Simulation summary

Sb2 Si2 Ta1 Ti1 (#99)
functional: DFT (r2SCAN)
interband imaginary permittivity ε″ at 0.5 eV: 27
interband imaginary permittivity ε″ at 0.75 eV: 16
interband imaginary permittivity ε″ at 1 eV: 20
interband imaginary permittivity ε″ at 1.25 eV: 15
interband imaginary permittivity ε″ at 1.5 eV: 15
interband imaginary permittivity ε″ at 2 eV: 18

BaLaAgSe2S (Cmcm)
functional: r2SCAN + SOC
split-off energy Δso: 0.15 eV
SOC-induced valence-band spin splitting: 0.00 meV
spin-splitting parameter α of the valence band: 0.00 eV Å
CB spin splitting: 0.00 meV
spin-splitting parameter α of the conduction band: 0.00 eV Å

Cs1 Np1 Se1 Te1 (#160)
functional: r2SCAN+rVV10
Np spin moment magnitude (with SOC): 3.63 μB

Br6 Cs3 In1 Rb2 (#12)
functional: r2SCAN+rVV10
E_hull: 48 meV atom⁻¹
cohesive energy of the solid: 3.07 eV/atom
calculated density: 3.79 g/cc

BaMgAuAl2 (Imm2)
functional: DFT (r2SCAN)
density of states at the Fermi energy: 0.52 per eV per atom

K5HF4 (C2/m)
functional: DFT (r2SCAN)
average volume of potassium atoms by Bader partitioning: 20.3 Å³
average volume of hydrogen atoms by Bader partitioning: 18.4 Å³
average volume of fluorine atoms by Bader partitioning: 18.4 Å³

C20H30Se (#5)
functional: r2SCAN+rVV10
a-axis electron effective mass: 1.2 m_0
b-axis electron effective mass: 2.0 m_0

Ba2 Ga3 Ni2 (#12)
functional: DFT (r2SCAN)
formation energy: -0.37 eV/atom